Relaxed structures from a DFT study of interstitial H near the interface of amorphous Al2O3 on amorphous Si3N4

They can include metastable forms and reference structures, such as a clean host or a free molecule. Learned potentials proposed many of the starting structures, and made any amorphous part.

A periodic cell (Al52HN72O78Si54, charge +1), relaxed in r2SCAN:
257
Lattice="11 0 0 0 11 0 0 0 22.616" pbc="T T T"
Si 0.878 6.192 0.147
Si 5.848 1.139 0.2
N 6.61 2.682 0.204
O 0.114 4.733 0.233
N 4.524 4.843 0.265
N 10.738 1.923 0.406
N 0.113 10.229 0.427
O 0.021 7.521 0.521
Si 5.998 4.198 0.744
Si 10.129 8.881 0.701
Al 1.982 9.892 0.704
N 2.289 3.206 0.788
Al 8.811 2.364 0.948
O 8.637 0.552 1.091
Si 3.168 1.72 1.07
N 2.199 6.027 1.187
N 1.966 0.592 1.336
Si 3.148 4.604 1.27
Si 3.312 7.304 1.393
N 6.872 9.137 1.36
Si 0.294 0.648 1.499
N 8.777 6.033 1.658
N 6.124 0.598 1.79
N 2.485 8.687 1.989
Si 7.531 10.684 1.963
N 9.481 8.999 2.249
N 6.428 4.658 2.332
N 4.686 7.005 2.4
Si 5.864 8.341 2.518
N 4.031 1.843 2.563
Si 8.664 7.48 2.617
N 8.834 3.156 2.676
Si 8.145 4.736 2.651
Si 4.983 0.447 3.023
N 3.676 4.471 2.965
N 10.896 0.328 3.137
Si 5.092 5.447 3.16
N 4.847 9.609 3.158
N 7.098 7.479 3.345
Si 3.201 9.366 3.356
Si 9.688 10.128 3.582
N 8.083 10.771 3.634
Si 3.365 2.932 3.719
N 2.755 10.92 3.921
N 1.676 2.514 3.973
N 9.524 7.225 4.03
Si 1.276 0.863 4.055
N 0.385 4.948 4.132
Si 8.856 3.104 4.431
N 8.424 4.982 4.436
N 5.62 0.742 4.552
Si 10.152 5.822 4.683
Si 7.216 6.425 4.707
N 5.681 5.635 4.785
H 1.552 8.575 4.893
Si 7.224 0.44 4.977
Si 0.707 3.584 4.984
N 2.549 8.735 5.106
N 10.069 9.499 5.154
N 7.68 2.199 5.292
N 4.013 2.796 5.352
N 10.231 2.802 5.491
Si 9.335 7.971 5.579
Si 2.659 10.572 5.615
N 1.117 0.293 5.71
Si 4.897 1.406 5.902
N 7.634 7.467 5.986
N 10.257 6.683 6.212
N 7.191 10.305 6.336
Si 5.186 5.525 6.415
Si 10.842 10.441 6.38
N 1.486 3.731 6.526
Si 2.926 7.788 6.545
N 3.814 0.273 6.612
Si 3.157 3.451 6.7
N 4.606 7.268 6.686
Si 7.178 2.917 6.809
N 9.7 0.519 7.046
N 3.771 4.971 7.061
Si 7.183 8.66 7.077
N 6.046 1.65 7.19
Si 10.023 2.179 7.173
N 6.271 4.392 7.259
N 1.815 6.712 7.267
Si 0.129 6.483 7.595
N 0.438 9.429 7.621
Si 8.334 10.696 7.552
N 8.78 9.003 7.664
N 8.617 2.902 7.824
N 3.174 8.984 7.825
N 3.491 2.525 8.122
Si 3.523 0.835 8.228
Si 0.861 3.915 8.155
Si 4.556 8.005 8.24
Si 2.919 5.82 8.281
N 0.242 2.366 8.477
N 10.674 5.058 8.496
N 6.183 8.414 8.551
Si 10.147 8.86 8.624
Si 1.814 9.652 8.64
N 2.04 0.318 8.813
Si 6.256 1.129 8.838
Si 6.038 4.081 9.045
N 10.649 7.362 8.977
N 7.594 0.047 9.055
N 2.135 4.579 9.093
N 4.762 0.486 9.379
N 3.814 6.886 9.383
Si 8.294 3.265 9.489
N 6.702 2.566 9.582
Si 3.26 3.416 9.607
N 7.505 4.835 9.585
Si 1.175 1.526 9.69
N 4.658 4.312 10.006
Si 10.573 6.038 9.977
N 9.909 9.799 9.971
Si 6.191 8.44 10.297
N 1.598 9.141 10.267
Si 8.377 10.337 10.443
N 2.334 2.433 10.634
Al 3.064 8.116 10.711
N 9.354 3.091 10.827
N 4.694 9.105 10.828
Si 7.662 5.754 10.916
O 9.212 6.203 10.95
O 6.286 6.753 10.852
N 0.268 0.829 10.984
Si 0.291 10.04 10.964
Si 4.578 10.849 10.953
Al 4.574 5.796 11.071
O 0.727 5.938 11.073
N 7.473 9.05 11.204
Si 9.839 1.611 11.569
N 8.643 0.454 11.665
O 3.246 0.099 11.933
O 3.439 6.904 11.955
N 5.674 0.44 12.126
Al 2.646 1.754 12.321
Al 9.22 4.015 12.441
O 7.657 4.984 12.448
O 10.972 9.568 12.43
O 4.968 5.156 12.804
Al 0.94 5.813 12.777
Al 7.353 0.319 12.895
Al 7.296 8.467 12.988
O 3.98 2.773 13.072
O 9.822 2.337 13.189
O 10.558 4.73 13.27
Al 5.349 1.778 13.43
O 1.983 4.45 13.351
Al 4.74 10.258 13.415
O 6.147 7.25 13.482
Al 4.287 7.279 13.492
O 1.427 1.709 13.712
O 1.158 7.207 13.712
Al 9.931 9.722 13.731
Al 6.484 5.497 13.827
O 8.872 8.267 13.81
O 7.085 1.798 13.919
Al 0.621 3.37 13.915
Al 3.675 4.404 13.937
O 3.912 8.884 13.928
O 6.609 9.858 13.9
O 8.738 10.914 14.248
O 4.483 0.614 14.492
Al 8.803 1.718 14.843
O 3.814 6.169 14.779
O 0.274 9.866 14.898
Al 0.888 8.205 15.027
Al 0.995 0.54 15.052
O 7.861 5.972 15.082
O 5.955 4.283 15.158
Al 8.818 7.419 15.407
O 8.75 3.43 15.492
Al 7.464 10.268 15.566
O 10.499 1.261 15.708
O 0.55 3.575 15.69
O 3.387 3.675 15.653
O 10.531 7.395 15.958
O 2.334 0.137 16.111
Al 4.248 0.274 16.21
Al 7.468 4.574 16.186
Al 3.104 6.767 16.243
O 2.2 8.284 16.204
O 8.103 8.773 16.333
O 8.161 0.872 16.429
Al 4.947 3.469 16.506
O 6.023 10.695 16.453
O 1.759 5.683 16.599
Al 10.067 3.579 16.655
Al 1.976 3.928 16.686
O 4.876 1.771 16.909
Al 0.173 6.295 17.188
Al 6.618 1.319 17.298
Al 2.326 9.724 17.269
Al 9.912 0.806 17.355
O 6.82 3.201 17.363
O 9.782 5.193 17.355
O 6.811 5.681 17.56
O 4.165 6.827 17.64
O 3.974 10.119 17.598
O 9.595 2.487 17.968
O 4.542 4.174 18.093
O 9.559 10.187 18.057
Al 5.858 6.98 18.216
Al 8.205 8.956 18.219
O 1.502 3.418 18.311
O 6.365 8.615 18.301
O 0.486 0.797 18.354
O 1.339 9.262 18.607
Al 5.421 10.11 18.618
O 6.714 0.393 18.842
Al 6.307 4.345 18.75
O 0.811 6.436 18.811
O 8.97 7.444 18.815
Al 3.67 6.202 19.271
Al 10.974 10.278 19.278
Al 1.476 1.907 19.408
Al 9.19 5.761 19.356
Al 9.216 3.146 19.53
Al 4.015 3.364 19.647
O 7.916 4.463 19.605
O 3.268 1.782 19.687
O 10.348 4.465 19.774
O 5.386 6.136 19.818
Al 1.102 4.806 19.919
Al 1.279 7.818 19.862
O 2.946 4.788 19.984
O 3.097 7.705 19.979
O 7.997 9.442 20.093
O 5.698 3.417 20.188
O 4.533 10.168 20.157
Al 7.9 0.29 20.29
O 9.787 0.256 20.441
O 8.121 2.082 20.373
O 10.863 8.777 20.412
Al 9.212 8.17 20.594
O 1.403 0.528 20.702
Al 3.329 0.343 20.942
O 1.048 3.137 20.916
O 9.097 6.442 21.075
Al 4.107 8.698 21.149
Al 7.223 3.409 21.209
O 1.144 6.316 21.161
O 5.914 8.084 21.437
Al 10.928 0.519 21.687
O 6.755 0.064 21.785
Al 5.336 6.331 21.821
O 2.861 9.751 21.854
Al 7.058 9.232 22.142
O 6.843 5.268 22.205
O 8.794 3.734 22.279
O 8.861 8.757 22.28
N 4.191 1.181 22.408
Al 8.723 5.486 22.514
O 3.927 7.45 22.482
Si 0.794 3.249 22.567

A periodic cell (Al52HN72O78Si54, charge +1), relaxed in r2SCAN:
257
Lattice="11 0 0 0 11 0 0 0 22.616" pbc="T T T"
Si 0.874 6.196 0.142
Si 5.834 1.136 0.209
N 6.616 2.676 0.219
O 0.098 4.741 0.231
N 4.518 4.84 0.268
N 10.728 1.925 0.401
N 0.126 10.235 0.435
O 0.008 7.517 0.511
Si 10.141 8.888 0.707
Al 2.003 9.897 0.746
N 2.275 3.225 0.779
Si 5.987 4.191 0.751
Al 8.793 2.358 0.937
O 8.607 0.554 1.094
Si 3.17 1.748 1.058
N 2.19 6.033 1.185
N 1.974 0.615 1.329
Si 3.138 4.615 1.272
Si 3.296 7.316 1.411
N 6.913 9.105 1.388
Si 0.307 0.662 1.496
N 8.752 6.048 1.679
N 6.068 0.562 1.789
N 2.47 8.68 2.026
Si 7.498 10.694 1.97
N 6.412 4.652 2.344
N 9.511 8.997 2.262
N 4.684 6.996 2.399
N 4.044 1.885 2.537
Si 5.838 8.347 2.529
Si 8.119 4.73 2.644
Si 8.613 7.524 2.609
N 8.825 3.157 2.67
Si 4.892 0.408 3.029
N 3.66 4.493 2.973
N 10.915 0.348 3.132
N 4.818 9.591 3.124
Si 5.08 5.454 3.17
N 7.074 7.51 3.391
Si 3.174 9.3 3.455
Si 9.701 10.159 3.562
N 8.085 10.784 3.623
Si 3.372 2.945 3.708
N 2.832 10.96 3.89
Si 1.325 0.858 4.04
N 1.681 2.526 3.959
N 9.468 7.237 4.048
N 0.373 4.959 4.122
Si 8.854 3.064 4.418
N 8.421 4.97 4.443
N 5.603 0.724 4.539
Si 10.071 5.777 4.554
Si 7.21 6.435 4.721
N 5.688 5.636 4.795
Si 7.202 0.423 4.959
Si 0.71 3.579 4.965
N 2.735 8.809 5.125
N 10.053 9.536 5.137
N 7.677 2.18 5.289
N 4.024 2.803 5.341
N 10.232 2.805 5.48
H 0.323 7.196 5.603
Si 9.296 8.05 5.574
Si 2.712 10.523 5.585
N 1.162 0.281 5.679
Si 4.891 1.399 5.893
N 7.695 7.403 6.05
N 10.498 6.853 6.116
N 7.199 10.272 6.318
Si 5.205 5.529 6.429
Si 10.886 10.447 6.351
N 1.494 3.755 6.498
Si 3.007 7.869 6.495
N 3.81 0.294 6.616
Si 3.167 3.456 6.685
N 4.675 7.263 6.727
Si 7.179 2.905 6.807
N 9.728 0.515 7.038
N 3.782 4.973 7.049
Si 7.182 8.64 7.103
N 6.052 1.637 7.179
Si 10.03 2.179 7.167
N 6.28 4.38 7.262
N 1.887 6.763 7.253
Si 8.353 10.69 7.522
Si 0.239 6.539 7.638
N 8.816 8.991 7.623
N 0.465 9.433 7.608
N 8.622 2.898 7.82
N 3.221 8.998 7.859
N 3.486 2.541 8.119
Si 0.867 3.938 8.12
Si 3.523 0.847 8.217
Si 2.955 5.838 8.267
Si 4.58 8.004 8.27
N 10.675 5.104 8.426
N 0.247 2.396 8.464
N 6.213 8.412 8.584
Si 10.174 8.886 8.612
Si 1.843 9.663 8.636
N 2.039 0.334 8.813
Si 6.259 1.112 8.824
N 7.603 0.029 9.027
Si 6.034 4.065 9.046
N 10.678 7.389 8.986
N 2.131 4.609 9.068
N 4.761 0.49 9.375
N 3.832 6.883 9.401
Si 8.29 3.256 9.488
N 6.705 2.549 9.576
Si 3.248 3.435 9.597
N 7.497 4.823 9.59
Si 1.175 1.546 9.68
N 4.656 4.311 10.005
Si 10.552 6.045 9.963
N 9.912 9.812 9.959
Si 6.202 8.446 10.322
N 1.605 9.152 10.264
Si 8.38 10.344 10.433
N 2.32 2.463 10.63
Al 3.07 8.126 10.715
N 9.36 3.106 10.822
N 4.701 9.111 10.838
Si 7.655 5.753 10.914
O 9.19 6.246 10.91
O 6.288 6.756 10.864
N 0.266 0.843 10.97
Si 0.297 10.055 10.954
Si 4.575 10.858 10.951
Al 4.57 5.801 11.067
O 0.696 5.903 11.06
N 7.485 9.062 11.219
N 8.631 0.476 11.641
Si 9.839 1.619 11.559
O 3.236 0.119 11.911
O 3.431 6.905 11.958
N 5.671 0.438 12.129
Al 2.645 1.769 12.31
O 7.668 4.991 12.448
O 10.961 9.588 12.417
Al 9.217 4.002 12.454
O 4.971 5.165 12.805
Al 0.932 5.811 12.768
Al 7.357 0.32 12.886
Al 7.306 8.468 12.998
O 3.983 2.778 13.072
O 9.817 2.333 13.183
O 1.985 4.457 13.348
O 10.556 4.726 13.272
Al 5.348 1.776 13.431
Al 4.758 10.253 13.42
Al 4.29 7.276 13.491
O 6.153 7.253 13.488
O 1.427 1.714 13.706
O 1.137 7.215 13.692
Al 9.938 9.717 13.734
Al 6.489 5.501 13.832
O 8.88 8.263 13.816
O 7.086 1.797 13.915
Al 0.628 3.374 13.917
Al 3.678 4.41 13.939
O 3.913 8.884 13.918
O 6.613 9.859 13.903
O 8.741 10.913 14.235
O 4.482 0.611 14.49
Al 8.804 1.715 14.839
O 3.814 6.172 14.782
O 0.284 9.863 14.892
Al 0.999 0.541 15.047
Al 0.894 8.199 15.023
O 7.864 5.972 15.086
O 5.957 4.286 15.16
Al 8.822 7.418 15.414
O 8.75 3.427 15.487
Al 7.467 10.268 15.566
O 10.499 1.257 15.703
O 0.552 3.569 15.69
O 3.388 3.678 15.654
O 10.536 7.397 15.96
O 2.336 0.138 16.109
Al 4.25 0.273 16.209
Al 7.472 4.574 16.192
O 2.207 8.284 16.198
Al 3.106 6.764 16.251
O 8.105 8.773 16.334
O 8.163 0.869 16.424
O 6.025 10.695 16.449
Al 4.948 3.469 16.508
O 1.754 5.683 16.588
Al 10.067 3.578 16.653
Al 1.976 3.93 16.688
O 4.879 1.77 16.904
Al 0.171 6.293 17.189
Al 6.619 1.315 17.297
O 9.779 5.192 17.344
Al 2.327 9.723 17.267
Al 9.913 0.806 17.353
O 6.824 3.198 17.364
O 6.807 5.68 17.568
O 3.976 10.119 17.598
O 4.159 6.824 17.654
O 9.592 2.487 17.968
O 4.546 4.166 18.098
O 9.56 10.188 18.056
Al 5.854 6.977 18.229
Al 8.205 8.957 18.223
O 0.486 0.8 18.349
O 1.494 3.426 18.312
O 6.363 8.613 18.304
O 1.338 9.262 18.602
Al 5.418 10.108 18.628
O 6.712 0.392 18.843
Al 6.306 4.337 18.753
O 0.824 6.437 18.804
O 8.973 7.443 18.817
Al 3.664 6.212 19.291
Al 10.977 10.281 19.277
Al 1.473 1.909 19.407
Al 9.175 5.766 19.371
Al 9.214 3.147 19.531
O 7.911 4.463 19.612
O 3.262 1.786 19.681
Al 4.015 3.364 19.656
O 10.341 4.474 19.77
O 5.38 6.144 19.834
Al 1.1 4.806 19.911
Al 1.277 7.82 19.86
O 2.945 4.788 19.987
O 3.092 7.715 19.995
O 8 9.443 20.089
O 5.698 3.417 20.197
O 4.526 10.168 20.162
Al 7.898 0.289 20.296
O 9.788 0.256 20.442
O 8.122 2.083 20.381
O 10.864 8.78 20.41
Al 9.213 8.179 20.6
O 1.402 0.523 20.694
Al 3.325 0.347 20.946
O 1.035 3.138 20.91
O 9.083 6.45 21.085
Al 7.221 3.41 21.218
O 1.137 6.314 21.155
Al 4.103 8.706 21.169
O 5.913 8.091 21.458
Al 10.933 0.513 21.688
O 6.748 0.058 21.791
Al 5.33 6.337 21.841
O 2.873 9.766 21.883
O 6.837 5.269 22.221
Al 7.062 9.233 22.163
O 8.788 3.742 22.285
O 8.869 8.776 22.284
N 4.187 1.214 22.389
Al 8.719 5.494 22.526
O 3.922 7.455 22.498
Si 0.78 3.256 22.562

A periodic cell (Al52HN72O78Si54, charge +1), relaxed in r2SCAN:
257
Lattice="11 0 0 0 11 0 0 0 22.616" pbc="T T T"
Si 0.879 6.201 0.136
Si 5.842 1.151 0.218
N 6.629 2.687 0.224
O 0.101 4.748 0.227
N 4.528 4.846 0.265
N 10.731 1.932 0.405
N 0.127 10.243 0.442
O 0.019 7.526 0.505
Si 10.148 8.889 0.707
Al 2.006 9.905 0.745
N 2.279 3.231 0.771
Si 6.001 4.205 0.755
Al 8.792 2.376 0.953
O 8.617 0.562 1.13
Si 3.174 1.758 1.059
N 2.194 6.037 1.177
N 1.98 0.622 1.335
Si 3.145 4.621 1.264
Si 3.296 7.322 1.407
N 6.907 9.136 1.391
Si 0.315 0.673 1.497
N 8.783 6.064 1.696
N 6.073 0.591 1.808
N 2.466 8.687 2.024
Si 7.488 10.705 1.98
N 6.428 4.67 2.34
N 9.537 8.984 2.276
N 4.681 7.006 2.393
N 4.04 1.895 2.541
Si 5.843 8.351 2.524
N 8.834 3.173 2.676
Si 8.141 4.752 2.664
Si 8.641 7.512 2.66
Si 4.883 0.417 3.035
N 3.663 4.499 2.962
N 10.933 0.345 3.142
N 4.821 9.596 3.127
Si 5.083 5.46 3.161
N 7.069 7.498 3.369
Si 3.177 9.3 3.452
Si 9.694 10.183 3.519
Si 3.37 2.96 3.708
N 8.096 10.775 3.653
N 2.846 10.967 3.894
Si 1.347 0.882 4.047
N 1.677 2.549 3.958
N 0.36 4.993 4.15
N 9.425 7.266 4.133
Si 8.854 3.117 4.426
N 5.602 0.74 4.538
N 8.414 4.984 4.451
Si 10.122 5.854 4.713
Si 7.196 6.423 4.709
N 5.668 5.626 4.786
H 0.015 8.888 4.803
Si 7.199 0.463 4.963
Si 0.705 3.613 4.972
N 2.704 8.811 5.116
N 10.212 9.457 5.12
N 7.679 2.202 5.283
N 4.011 2.8 5.346
N 10.233 2.817 5.477
Si 2.741 10.518 5.589
N 1.2 0.303 5.692
Si 9.224 7.948 5.747
Si 4.891 1.409 5.895
N 7.547 7.422 6.043
N 10.23 6.681 6.258
N 7.196 10.283 6.298
Si 5.19 5.528 6.421
Si 10.946 10.498 6.407
N 1.484 3.737 6.519
Si 2.944 7.837 6.483
N 3.837 0.278 6.622
Si 3.157 3.45 6.695
N 4.631 7.256 6.711
Si 7.177 2.917 6.804
N 9.707 0.512 6.958
Si 10.028 2.188 7.146
N 3.775 4.965 7.057
Si 7.1 8.659 7.082
N 6.06 1.637 7.173
N 1.837 6.734 7.241
N 6.272 4.38 7.263
N 8.825 8.954 7.528
Si 8.355 10.674 7.492
Si 0.169 6.478 7.597
N 0.46 9.443 7.622
N 8.623 2.887 7.814
N 3.189 8.981 7.84
N 3.493 2.525 8.121
Si 0.865 3.91 8.15
Si 3.535 0.832 8.222
Si 2.922 5.831 8.258
Si 4.546 7.991 8.252
N 0.244 2.352 8.455
N 10.683 5.057 8.5
N 6.175 8.428 8.576
Si 10.162 8.847 8.591
Si 1.842 9.648 8.649
N 2.053 0.316 8.819
Si 6.269 1.105 8.814
N 7.612 0.003 8.997
Si 6.038 4.056 9.047
N 10.678 7.366 8.974
N 2.14 4.586 9.08
N 4.776 0.476 9.375
N 3.811 6.874 9.395
Si 8.302 3.255 9.482
N 6.719 2.537 9.571
Si 3.257 3.418 9.601
N 7.503 4.816 9.588
Si 1.176 1.521 9.683
N 9.889 9.794 9.921
N 4.665 4.292 10.015
Si 10.577 6.039 9.973
Si 6.179 8.435 10.318
N 1.593 9.135 10.269
Si 8.369 10.329 10.421
N 2.318 2.444 10.63
Al 3.056 8.105 10.72
N 9.367 3.093 10.817
N 4.685 9.1 10.847
Si 7.664 5.748 10.911
O 9.205 6.222 10.925
O 6.287 6.746 10.851
Si 0.272 10.027 10.939
N 0.256 0.813 10.964
Si 4.574 10.848 10.952
Al 4.569 5.786 11.067
O 0.724 5.937 11.075
N 7.471 9.053 11.206
N 8.621 0.464 11.625
Si 9.834 1.606 11.553
O 3.237 0.11 11.915
O 3.435 6.891 11.962
N 5.67 0.43 12.129
Al 2.65 1.76 12.312
Al 9.225 3.999 12.442
O 7.67 4.982 12.446
O 10.911 9.539 12.387
O 4.975 5.154 12.807
Al 0.945 5.81 12.776
Al 7.356 0.313 12.881
Al 7.303 8.462 12.992
O 3.985 2.77 13.074
O 9.812 2.321 13.176
O 10.566 4.716 13.264
Al 5.349 1.768 13.431
O 1.993 4.453 13.353
Al 4.754 10.245 13.419
O 6.153 7.245 13.48
Al 4.293 7.269 13.493
O 1.429 1.71 13.702
O 1.154 7.208 13.708
Al 9.933 9.706 13.731
Al 6.492 5.493 13.829
O 8.872 8.257 13.818
O 7.087 1.789 13.911
Al 0.637 3.371 13.915
Al 3.685 4.403 13.942
O 3.914 8.876 13.926
O 6.613 9.852 13.901
O 8.743 10.908 14.228
O 4.483 0.603 14.491
Al 8.806 1.712 14.832
O 3.823 6.167 14.787
O 0.295 9.864 14.866
Al 1.003 0.54 15.045
Al 0.899 8.202 15.027
O 7.864 5.97 15.086
O 5.96 4.28 15.162
Al 8.82 7.416 15.417
O 8.752 3.424 15.481
Al 7.467 10.264 15.563
O 10.502 1.25 15.7
O 0.557 3.562 15.688
O 3.391 3.674 15.658
O 10.537 7.406 15.961
O 2.337 0.137 16.11
Al 4.254 0.272 16.21
Al 7.476 4.573 16.191
O 2.208 8.285 16.205
Al 3.108 6.764 16.251
O 8.106 8.773 16.338
O 8.166 0.867 16.419
Al 4.951 3.469 16.509
O 6.028 10.691 16.452
Al 10.068 3.58 16.644
O 1.754 5.683 16.584
Al 1.977 3.931 16.687
O 4.886 1.77 16.901
Al 0.172 6.295 17.185
Al 6.625 1.316 17.295
O 9.781 5.194 17.331
Al 2.331 9.726 17.271
Al 9.916 0.809 17.352
O 6.833 3.197 17.367
O 6.808 5.681 17.568
O 3.978 10.123 17.604
O 4.159 6.824 17.656
O 9.595 2.491 17.962
O 4.554 4.164 18.1
O 9.561 10.193 18.059
Al 5.855 6.979 18.23
Al 8.206 8.961 18.226
O 1.497 3.432 18.314
O 6.365 8.615 18.308
O 0.486 0.807 18.354
O 1.337 9.269 18.604
Al 5.423 10.112 18.629
O 6.718 0.397 18.844
Al 6.312 4.335 18.752
O 0.829 6.444 18.799
O 8.973 7.449 18.825
Al 3.665 6.224 19.297
Al 10.976 10.287 19.279
Al 1.476 1.915 19.41
Al 9.175 5.776 19.387
Al 9.218 3.156 19.523
O 7.915 4.472 19.615
O 3.267 1.795 19.687
Al 4.022 3.373 19.661
O 10.344 4.484 19.764
O 5.38 6.156 19.839
Al 1.103 4.811 19.904
Al 1.277 7.826 19.858
O 2.948 4.795 19.986
O 3.092 7.728 19.994
O 8.001 9.451 20.095
O 5.706 3.425 20.202
O 4.534 10.177 20.165
Al 7.902 0.299 20.299
O 9.791 0.26 20.448
O 8.13 2.093 20.381
O 10.866 8.787 20.414
Al 9.214 8.188 20.607
O 1.408 0.531 20.7
Al 3.333 0.356 20.949
O 1.031 3.143 20.908
O 1.139 6.319 21.148
O 9.089 6.46 21.097
Al 7.233 3.422 21.223
Al 4.108 8.714 21.17
O 5.918 8.102 21.467
Al 10.937 0.521 21.69
O 6.76 0.074 21.801
Al 5.337 6.345 21.843
O 2.88 9.778 21.886
O 6.848 5.283 22.225
Al 7.066 9.247 22.169
O 8.796 3.755 22.292
O 8.872 8.786 22.292
N 4.196 1.22 22.396
Al 8.73 5.507 22.544
O 3.921 7.462 22.493
Si 0.781 3.264 22.56
